DFT results

Within hybrid DFT (HSE06), a pair made of a strontium-for-hafnium substitution and a niobium-for-hafnium substitution (SrHf–NbHf) in monoclinic hafnium dioxide (P2$_{1}$/c, monoclinic) (lowest formation energy configuration for each q) (remark: the supercell may bias an open shell's anisotropy; not checked against measurements) is found to have a change in charged-state formation energy at E$_{F}$ = VBM, q = -2, hydrostatic ΔV/V = -1.5% of 238 meV, a change in charged-state formation energy at E$_{F}$ = VBM, q = -2, hydrostatic ΔV/V = +1.5% of -225 meV, an E$_{form}$(ε$_{biax}$ = -2%) − E$_{form}$(ε$_{biax}$ = 0), (001) plane, q = -2, E$_{F}$ = E$_{V}$ of 642 meV, an E$_{form}$(ε$_{biax}$ = +2%) − E$_{form}$(ε$_{biax}$ = 0), (001) plane, q = -2, E$_{F}$ = E$_{V}$ of -567 meV, a strain-induced shift in formation energy for charge state q = -2 with E$_{F}$ at the valence band maximum, uniaxial stress along [100], ε = -1% of 150 meV and a strain-induced shift in formation energy for charge state q = -2 with E$_{F}$ at the valence band maximum, uniaxial stress along [100], ε = +1% of -156 meV. Within hybrid DFT (HSE06), a pair made of a vanadium-for-silicon substitution and a phosphorus-for-carbon substitution in 4H-carborundum (P6$_{3}$mc, hexagonal) (lowest formation energy configuration for each q) (remark: not checked against measurements) is found to have a change in charged-state formation energy at E$_{F}$ = VBM, q = +1, hydrostatic ΔV/V = -1.5% of 289 meV, a change in charged-state formation energy at E$_{F}$ = VBM, q = +1, hydrostatic ΔV/V = +1.5% of -282 meV, an E$_{form}$(ε$_{biax}$ = -2%) − E$_{form}$(ε$_{biax}$ = 0), (001) plane, q = +1, E$_{F}$ = E$_{V}$ of 1036 meV, an E$_{form}$(ε$_{biax}$ = +2%) − E$_{form}$(ε$_{biax}$ = 0), (001) plane, q = +1, E$_{F}$ = E$_{V}$ of -815 meV, a ΔE$_{form}$ (-1% strain, uniaxial stress ∥ [100], q = +1, E$_{F}$ at VBM, most stable orientation) of 247 meV and a ΔE$_{form}$ (+1% strain, uniaxial stress ∥ [100], q = +1, E$_{F}$ at VBM, most stable orientation) of -151 meV. Within hybrid DFT (HSE06), Si on Al's site next to Zr on Al's site in wurtzite AlN (P63mc) (in its lowest form at each charge) (remark: not checked against measurements) is found to have a ΔE$_{f}$ (q = 0) at a hydrostatic volume change ΔV/V$_{0}$ = -1.5% of 140 meV, a ΔE$_{f}$ (q = 0) at a hydrostatic volume change ΔV/V$_{0}$ = +1.5% of -136 meV, a formation enthalpy change of the defect in charge state 0 with -2% equibiaxial strain in the (001) plane of 443 meV, a formation enthalpy change of the defect in charge state 0 with +2% equibiaxial strain in the (001) plane of -420 meV, a change in defect formation energy at -1% strain under uniaxial stress along [100] for charge state 0, most favorable orientation of 57 meV and a change in defect formation energy at +1% strain under uniaxial stress along [100] for charge state 0, most favorable orientation of -102 meV. A pair made of a sulfur-for-oxygen substitution and an aluminum-for-silicon substitution (SO–AlSi) in quartz (silicon(IV) oxide) (P3$_{2}$21, trigonal) (lowest formation energy configuration for each q) was studied in hybrid DFT (HSE06) (remark: the supercell may bias an open shell's anisotropy; not checked against measurements), where its ΔE$_{f}$ (q = 0) at a hydrostatic volume change ΔV/V$_{0}$ = -1.5% equals 70 meV, its ΔE$_{f}$ (q = 0) at a hydrostatic volume change ΔV/V$_{0}$ = +1.5% equals -66 meV, its formation enthalpy change of the defect in charge state 0 with -2% equibiaxial strain in the (001) plane equals 186 meV, its formation enthalpy change of the defect in charge state 0 with +2% equibiaxial strain in the (001) plane equals -164 meV, its change in defect formation energy at -1% strain under uniaxial stress along [100] for charge state 0, most favorable orientation equals 13 meV and its change in defect formation energy at +1% strain under uniaxial stress along [100] for charge state 0, most favorable orientation equals -72 meV.